Within PBEsol ΔSCF on r2SCAN+rVV10 geometries, a surface Cu atom (bonded to 9 Cu, and to O of the adsorbate; 0.1 Å above the adsorbate-free surface's top heavy atom) beside intact adsorbed BuOH on bare Cu(111) (coverage 1.14 per nm²) (remark: its lab check passed, but had no case like this) is found to have a Cu 2p3/2 BE (vs. E_F, one-point calibration to experiment) of 932.44 eV and a Cu 2p3/2 core-level shift with respect to the substrate line of -0.37 eV.